Q: What does HISS give for the Si vacancy (V_Si) near the SiO2/4H-SiC(1-100) interface (at a depth of 5.5 Å in the 4H-SiC from interface 1, site bound to 4 C) (remark: one site in one model; the same calculation in HSE06 missed its lab check)?
A: The -1/-2 trap level above the valence band edge of 4H-SiC is 2.96 eV and the -2/-3 trap level above the valence band edge of 4H-SiC is 3.36 eV.